gaseous WFCl4⁺, singlet, cation of: tetrachlorofluorotungsten / ωB97X-D3(BJ) / largest Cl-W-F angle 180 degrees
gaseous WFCl4⁻, triplet, anion of: tetrachlorofluorotungsten / ωB97X-D3(BJ) / largest Cl-W-F angle 121 degrees